formula, symmetry, system, functional, remark, calculated band gap E_g [eV], observed
ilmenite-type KSbO3, -, -, DFT (LDA), -, 2.50, -
ferroelectric LiNbO3, R3c, "(11-20)-oriented surface, 10.1 Å thick", DFT-PBE, -, 3.14, "bulk LiNbO3 (R3c): optical gap 3.8 eV (single crystal, approximate, absorption edge at 330 nm)"
half-Heusler LaPtBi, F-43m, -, PBEsol0, -, 0.74, -
HfTiO4, Cmmm, -, DFT (r2SCAN), -, 2.57, "HfTiO4 (orthorhombic, Pbcn): optical gap 3.42 eV (nanostructure, nanocrystalline sputtered film, allowed indirect transition, optical transmission)"
GeHfO4, Cmmm, "(100) surface, 13.1 Å film", GLLB-SC, -, 3.08, -
RhBi, -, "(10-10) film, about 7 Å thick", DFT-PBEsol, -, 0.00, -
HgS, -, "film, in (110) orientation,, slab thickness of about 10 Å", DFT (LDA), -, 0.46, -
orthorhombic AuCuSb, Pmm2, "(010)-oriented surface, 10.5 Å thick", DFT (LDA), -, 0.00, -
trigonal ScGaN2, P3m1, -, SCAN, -, 2.37, -
Hg3O2Cl2, P21/c, "(010) surface, 10.6 Å film", DFT (r2SCAN), "doubtful: the cells may differ in a second way, such as a distortion that only some of them made, so their differences needn't come from the stated change", 2.01, -
SnSiC2, P63mc, "(10-10) surface, 5.8 Å film", HSE06@PBE, -, 1.07, -
zinc blende TaC, -, "(110)-oriented surface, 10.2 Å thick", WC, -, 0.00, -